Simulation summary

crystal & case & functional & remark & result \\
\hline
amorphous InGaZnO4 (cooled at 270 K/ps) & Zn atom (bonded to 4 O; 3.08 Å from the defect) at an O vacancy (charge 0; the missing O was bonded to 2 In and 1 Zn; nearest metals Zn at 1.7 Å, In at 1.9 Å, In at 2.4 Å, Zn at 2.9 Å and Zn at 3.1 Å) & r2SCAN & such values missed their lab check; a learned potential made the glass & ⁶⁷Zn quadrupolar coupling constant C_Q 27.4 MHz; EFG asymmetry parameter η 0.87 \\
amorphous indium-zinc oxide (1:3 In:Zn) & Zn atom (bonded to 4 O; 2.66 Å from the defect) at interstitial H (charge +1; as a hydroxyl; nearest metals Zn at 2.3 Å, Zn at 2.4 Å, Zn at 2.5 Å, Zn at 2.6 Å and Zn at 2.7 Å) & r2SCAN & such values missed their lab check; a learned potential made the glass & ⁶⁷Zn quadrupolar coupling constant C_Q 20.4 MHz; EFG asymmetry parameter η 0.30 \\
a-In–Ga–Zn–O with cation ratio In:Ga:Zn = 4:2:3 & Zn atom (bonded to 5 O at 2.01 to 2.22 Å), pristine structure from quench run 1 & LAK on r2SCAN geometries & such values missed their lab check; a learned potential made the glass & ⁶⁷Zn quadrupolar coupling constant C_Q -11.6 MHz \\
amorphous indium-zinc oxide (1:2 In:Zn) & Zn atom (bonded to 5 O; to 4 O without the defect; 3.31 Å from the defect) at an O vacancy (charge +2; the missing O was bonded to 1 In and 3 Zn; nearest metals Zn at 2.0 Å, Zn at 2.2 Å, In at 2.4 Å, Zn at 2.7 Å and Zn at 3.3 Å) & HSE06 on r2SCAN geometries & such values missed their lab check; a learned potential made the glass; includes a lasting rearrangement of the glass & ⁶⁷Zn quadrupolar coupling constant C_Q 20.1 MHz \\
a-In–Ga–Zn–O with cation ratio In:Ga:Zn = 1:2:1 & Zn atom (neighbours O at 1.94, 2.01 and 2.04 Å; H at 1.67 Å; nearest metal Ga at 2.85 Å; 1.67 Å from the defect) at interstitial H (charge -1; as H on metal; nearest metals Zn at 1.7 Å, Ga at 1.9 Å, Ga at 2.5 Å, Ga at 2.8 Å and Zn at 3.1 Å) & HSE06 on r2SCAN geometries & such values missed their lab check; a learned potential made the glass; usually not the lowest form at this charge; includes a lasting rearrangement of the glass & ⁶⁷Zn quadrupolar coupling constant C_Q 22.5 MHz; EFG asymmetry parameter η 0.55 \\
amorphous In-Ga-Zn oxide (In:Ga:Zn = 1:3:6) & Zn atom (bonded to 5 O; 3.65 Å from the defect) at interstitial H (charge +1; as a hydroxyl; nearest metals Zn at 2.4 Å, Zn at 2.5 Å, Zn at 2.5 Å, Zn at 2.6 Å and Ga at 2.8 Å) & r2SCAN & such values missed their lab check; a learned potential made the glass & ⁶⁷Zn quadrupolar coupling constant C_Q -14.0 MHz; EFG asymmetry parameter η 0.78 \\
a-In–Ga–Zn–O with cation ratio In:Ga:Zn = 1:1:4 & Zn atom (bonded to 4 O; 2.36 Å from the defect) at interstitial H (charge -1; as a hydroxyl; nearest metals Zn at 2.4 Å, Zn at 2.4 Å, Ga at 3.1 Å, In at 3.4 Å and Ga at 3.4 Å) & HSE06 on r2SCAN geometries & such values missed their lab check; a learned potential made the glass; metals trap two of the electrons, and in HSE06 such forms are almost never as stable as charge +1 & ⁶⁷Zn quadrupolar coupling constant C_Q 25.0 MHz \\
amorphous Ga-Zn oxide (Ga:Zn = 1:5) & Zn atom (bonded to 4 O; 3.62 Å from the defect) at an O vacancy (charge 0; the missing O was bonded to 2 Ga and 1 Zn; nearest metals Ga at 1.4 Å, Ga at 1.6 Å, Zn at 1.7 Å, Zn at 3.3 Å and Zn at 3.4 Å) & r2SCAN & such values missed their lab check; a learned potential made the glass & ⁶⁷Zn quadrupolar coupling constant C_Q 23.0 MHz; EFG asymmetry parameter η 0.57 \\
a-In–Ga–Zn–O with cation ratio In:Ga:Zn = 2:1:1 & Zn atom (bonded to 4 O; 3.75 Å from the defect) at interstitial H (charge +1; as a hydroxyl; nearest metals In at 2.6 Å, In at 2.8 Å, Ga at 2.8 Å, In at 2.9 Å and Ga at 3.1 Å) & HSE06 on r2SCAN geometries & such values missed their lab check; a learned potential made the glass & ⁶⁷Zn quadrupolar coupling constant C_Q 9.5 MHz \\
amorphous indium-zinc oxide (5:1 In:Zn) & Zn atom (bonded to 4 O at 1.92 to 2.05 Å), pristine structure from quench run 1 & r2SCAN & such values missed their lab check; a learned potential made the glass & ⁶⁷Zn quadrupolar coupling constant C_Q 19.9 MHz; EFG asymmetry parameter η 0.74 \\
a-In–Ga–Zn–O with cation ratio In:Ga:Zn = 1:3:2 & Zn atom (bonded to 4 O at 1.98 to 2.07 Å), pristine structure from quench run 3 & r2SCAN & such values missed their lab check; a learned potential made the glass & ⁶⁷Zn quadrupolar coupling constant C_Q 13.4 MHz; EFG asymmetry parameter η 0.59 \\
amorphous In-Ga-Zn oxide (In:Ga:Zn = 1:1:2) & Zn atom (bonded to 4 O; 3.95 Å from the defect) at an O vacancy (charge 0; the missing O was bonded to 1 In, 1 Ga and 2 Zn; nearest metals Zn at 1.6 Å, In at 1.9 Å, Zn at 2.3 Å, Ga at 2.5 Å and Zn at 3.2 Å) & HSE06 on r2SCAN geometries & such values missed their lab check; a learned potential made the glass; it may ionize in a larger cell; includes a lasting rearrangement of the glass & ⁶⁷Zn quadrupolar coupling constant C_Q 34.5 MHz \\
a-In–Ga–Zn–O with cation ratio In:Ga:Zn = 2:1:3 & Zn atom (bonded to 4 O at 1.90 to 2.06 Å), pristine structure from quench run 2 & r2SCAN & such values missed their lab check; a learned potential made the glass & ⁶⁷Zn quadrupolar coupling constant C_Q -22.0 MHz; EFG asymmetry parameter η 0.81 \\
a-In–Ga–Zn–O with cation ratio In:Ga:Zn = 3:1:2 & Zn atom (bonded to 4 O at 1.94 to 2.12 Å), pristine structure from quench run 4 & r2SCAN with semicore states & such values missed their lab check; a learned potential made the glass & ⁶⁷Zn quadrupolar coupling constant C_Q 19.1 MHz \\
amorphous indium-zinc oxide (1:1 In:Zn) & Zn atom (bonded to 4 O; 3.53 Å from the defect) at interstitial H (charge -1; as H on metal; nearest metals Zn at 1.7 Å, In at 1.9 Å, Zn at 2.5 Å, Zn at 3.2 Å and In at 3.3 Å) & HSE06 on r2SCAN geometries & such values missed their lab check; a learned potential made the glass; usually not the lowest form at this charge & ⁶⁷Zn quadrupolar coupling constant C_Q -23.6 MHz \\
a-In–Ga–Zn–O with cation ratio In:Ga:Zn = 3:1:1 & Zn atom (bonded to 4 O; 2.60 Å from the defect) at interstitial H (charge +1; as a hydroxyl; nearest metals In at 2.5 Å, Zn at 2.6 Å, In at 2.8 Å, In at 2.8 Å and Zn at 2.8 Å) & HSE06 on r2SCAN geometries & such values missed their lab check; a learned potential made the glass; includes a lasting rearrangement of the glass & ⁶⁷Zn quadrupolar coupling constant C_Q 23.4 MHz \\
amorphous indium-zinc oxide (2:1 In:Zn) & Zn atom (bonded to 4 O; 3.95 Å from the defect) at an O vacancy holding one H (charge +1; as H on metal; the missing O was bonded to 3 In and 1 Zn; nearest metals Zn at 2.2 Å, In at 2.2 Å, In at 2.3 Å, In at 2.3 Å and Zn at 3.4 Å) & LAK on r2SCAN geometries & such values missed their lab check; a learned potential made the glass & ⁶⁷Zn quadrupolar coupling constant C_Q -13.5 MHz \\
a-In–Ga–Zn–O with cation ratio In:Ga:Zn = 5:1:3 & Zn atom (bonded to 4 O; to 5 O without the defect; 3.71 Å from the defect) at interstitial H (charge -1; as H on metal; nearest metals In at 1.8 Å, Zn at 1.9 Å, In at 2.3 Å, Ga at 2.5 Å and Zn at 3.4 Å) & LAK on r2SCAN geometries & such values missed their lab check; a learned potential made the glass; usually not the lowest form at this charge & ⁶⁷Zn quadrupolar coupling constant C_Q -27.5 MHz \\
a-In–Ga–Zn–O with cation ratio In:Ga:Zn = 5:1:6 & Zn atom (bonded to 4 O; 3.19 Å from the defect) at interstitial H (charge -1; as a hydroxyl; nearest metals Zn at 2.5 Å, In at 2.6 Å, In at 2.6 Å, Ga at 2.7 Å and Zn at 2.9 Å) & r2SCAN & such values missed their lab check; a learned potential made the glass; it may ionize in a larger cell; metals trap two of the electrons, and in HSE06 such forms are almost never as stable as charge +1 & ⁶⁷Zn quadrupolar coupling constant C_Q 18.3 MHz; EFG asymmetry parameter η 0.55 \\
amorphous gallium-zinc oxide (1:1 Ga:Zn) & Zn atom (with a share of the trapped electrons; neighbours O at 1.99, 2.00 and 2.08 Å; nearest metal Ga at 2.39 Å; 1.59 Å from the defect) at an O vacancy (charge 0; the missing O was bonded to 1 Ga and 2 Zn; nearest metals Ga at 1.4 Å, Zn at 1.6 Å, Zn at 2.2 Å, Ga at 3.1 Å and Ga at 3.5 Å) & HSE06 on r2SCAN geometries & such values missed their lab check; a learned potential made the glass & ⁶⁷Zn quadrupolar coupling constant C_Q 19.1 MHz; EFG asymmetry parameter η 0.68 \\